Calculated properties

Task: estimate the PBEsol result for PbCdNa2 (#63).
Answer: DOS within ~0.2 eV of EF 0.302 states/eV per atom, arithmetic mean of the Voigt and Reuss shear moduli 10.18 GPa, Hill-averaged Young's modulus 25.92 GPa, ν (Hill average) 0.274, vL (polycrystal) 2.458 km/s and polycrystalline transverse sound velocity 1.372 km/s

Task: estimate the M06-SX result for Mo3Cr4 (#12).
Answer: DOS within ~0.2 eV of EF 0.383 states/eV per atom

Task: estimate the MS0 result for Al2Pt2La (#129).
Answer: DOS within ~0.2 eV of EF 0.762 states/eV per atom

Task: estimate the AM05 result for Ni2CoFe (#139) ((001) biaxial strain, ε = -1.2%).
Answer: DOS within ~0.2 eV of EF 0.685 states/eV per atom, average Fermi velocity 3.351 10⁵ m/s, spin polarisation near the Fermi level -53.03 % and maximum site-projected spin moment 2.671 μ_B

Task: estimate the r2SCAN result for NiNa2H4 (#139).
Answer: DOS within ~0.2 eV of EF 0.134 states/eV per atom, elastic tensor component C13 24.42 GPa, elastic tensor component C33 54.24 GPa and elastic tensor component C44 26.32 GPa

Q: What does WC give for GaNiPtSc (#186)?
A: The DOS within ~0.2 eV of EF is 0.658 states/eV per atom.

Q: What does r2SCAN+D3(BJ)-ATM give for InSc2S (#166) (uniaxial [1-100] strain of +3%)?
A: The DOS within ~0.2 eV of EF is 0.481 states/eV per atom, the average Fermi velocity is 4.016 10⁵ m/s, the strain-induced change in total energy is 5.463 meV per atom and the σ_uniaxial (tensile > 0) is 2.799 GPa.

Task: estimate the WC result for B19 PtV (#51) (pressurized to 5 GPa).
Answer: DOS within ~0.2 eV of EF 0.963 states/eV per atom and average Fermi velocity 3.200 10⁵ m/s

Task: estimate the r2SCAN result for Co5Hf (#216).
Answer: DOS within ~0.2 eV of EF 1.097 states/eV per atom, spin polarisation near the Fermi level -61.27 %, arithmetic mean of the Voigt and Reuss shear moduli 67.79 GPa, Hill-averaged Young's modulus 181.1 GPa, elastic tensor component C11 234.4 GPa and elastic tensor component C12 158.0 GPa

Task: estimate the PBEsol result for rock salt cadmium oxide ((001) biaxial strain, ε = +1.6%).
Answer: DOS within ~0.2 eV of EF 0.188 states/eV per atom, average Fermi velocity 2.348 10⁵ m/s, strain-induced change in total energy 3.906 meV per atom and mean in-plane normal stress in the tension-positive convention 2.961 GPa

Q: What does LDA give for ordered Hf0.25Zr0.75N (#12)?
A: The DOS within ~0.2 eV of EF is 0.315 states/eV per atom.

Task: estimate the LDA result for AgVS2 (P63/mmc).
Answer: DOS within ~0.2 eV of EF 0.467 states/eV per atom